hybrid DFT (HSE06) predicts that Rh4Co (space group I4/m) has a DOS within ~0.4 eV of E_F of 0.655 states/eV per atom, a DOS spin polarization near E_F of 7.34 % and a largest single-site spin moment (m_max) of 2.486 μ_B.

optB88-vdW gives LaPd6Cu6 (space group C2/m) a DOS within ~0.4 eV of E_F of 0.317 states/eV per atom.

DFT (PBEsol) predicts that LaRhPd2Al4 (space group R-3m) has a DOS within ~0.4 eV of E_F of 0.486 states/eV per atom.

r2SCAN+rVV10 predicts that a substitutional Sc impurity at the Ca site in CaCu3Se3 (space group R-3) (substitution level 1/4) has a DOS within ~0.4 eV of E_F of 0.550 states/eV per atom.

DFT (r2SCAN) predicts that Ni substituting for Al (12-fold site) in Mn3Al10 (space group P63/mmc) (1 in 20) has a DOS within ~0.4 eV of E_F of 0.448 states/eV per atom, a DOS spin polarization near E_F of -26.55 %, a total magnetization of the cell of 14.02 μ_B and a largest single-site spin moment (m_max) of 2.604 μ_B.

DFT (r2SCAN) predicts that a substitutional Li impurity at the Ge site in Hf2Ge (space group I4/mcm) (substitution level 1/8) has a DOS within ~0.4 eV of E_F of 0.546 states/eV per atom.

DFT (r2SCAN) gives a neutral O interstitial in Sc2InHf2N5 (space group C2/m) (30-atom cell) a DOS within ~0.4 eV of E_F of 0.188 states/eV per atom.

DFT (r2SCAN) gives a substitutional Mn impurity at the Co site in CoB (space group I4_1/amd) (substitution level 1/16) a DOS within ~0.4 eV of E_F of 0.475 states/eV per atom, a DOS spin polarization near E_F of -32.34 %, a total magnetization of the cell of 6.704 μ_B and a largest single-site spin moment (m_max) of 2.072 μ_B.

DFT (PBEsol) predicts that a substitutional N impurity at the O site (site 1 of 3) in SrRuP2O8 (space group C2/m) (doped with 3.12% nitrogen) has a DOS within ~0.4 eV of E_F of 0.239 states/eV per atom, a DOS spin polarization near E_F of -50.89 %, a total magnetization of the cell of 6.972 μ_B and a largest single-site spin moment (m_max) of 1.167 μ_B.

rVV10+SOC gives As substituting for Ta in 2H-TaSe2 (space group P63/mmc) (1 in 8) a DOS within ~0.4 eV of E_F of 0.584 states/eV per atom.

r2SCAN+rVV10 predicts that a substitutional Ag impurity at the Ni site in L12 Ni3Sn (substitution level 1/24) has a DOS within ~0.4 eV of E_F of 0.630 states/eV per atom.

DFT (PBEsol) predicts that W7Mo (space group R-3m) has a DOS within ~0.4 eV of E_F of 0.558 states/eV per atom.

DFT (LDA) predicts that Nb4N5 (space group I4/m) has a DOS within ~0.4 eV of E_F of 0.249 states/eV per atom.

hybrid DFT (HSE06) predicts that a neutral Nb-on-Sb antisite in Nb5Ga2Sb (space group I4/mcm) (32-atom supercell) has a DOS within ~0.4 eV of E_F of 0.335 states/eV per atom.

DFT (PBEsol) predicts that Y2Pd2Ga3 (space group C2/m) has a DOS within ~0.4 eV of E_F of 0.569 states/eV per atom.

TM gives a substitutional Pb impurity at the Ga site (8-fold site) in Zr5Ga4 (space group P6_3/mcm) (substitution level 1/16) a DOS within ~0.4 eV of E_F of 0.927 states/eV per atom.

SOGGA predicts that a substitutional W impurity at the vanadium site in L10 VRh (substitution level 1/16) has a DOS within ~0.4 eV of E_F of 1.063 states/eV per atom.

DFT (r2SCAN) gives WAlN2 (space group P3m1) a DOS within ~0.4 eV of E_F of 0.237 states/eV per atom.

GFN1-xTB (tight binding) gives NbSi4C5 (space group I-4m2) a DOS within ~0.4 eV of E_F of 0.344 states/eV per atom.

DFT (r2SCAN) gives a substitutional Ti impurity at the Sc site in ScHf4Zn5 (space group P4/mmm) (substitution level 1/4) a DOS within ~0.4 eV of E_F of 0.503 states/eV per atom, a DOS spin polarization near E_F of -1.25 %, a total magnetization of the cell of 0.699 μ_B and a largest single-site spin moment (m_max) of 0.940 μ_B.

DFT (PBEsol) predicts that Ta10Ge5Si (space group I422) has a DOS within ~0.4 eV of E_F of 0.394 states/eV per atom, a G_H of 123.5 GPa, an aggregate Young's modulus Y (VRH) of 311.5 GPa, a stiffness matrix element C11 of 407.4 GPa, a stiffness matrix element C12 of 116.5 GPa and a stiffness matrix element C13 of 141.6 GPa.

DFT (r2SCAN) gives Ag substituting for Cu in PtNiCuAl3 (space group P3m1) (1 in 6) a DOS within ~0.4 eV of E_F of 0.260 states/eV per atom.

SG4 gives neutral interstitial Xe in LaOs2B2 (space group Fddd) (30-atom supercell) a DOS within ~0.4 eV of E_F of 0.346 states/eV per atom.

HSEsol predicts that Nb6Mo5Rh (space group C2/m) has a DOS within ~0.4 eV of E_F of 0.465 states/eV per atom.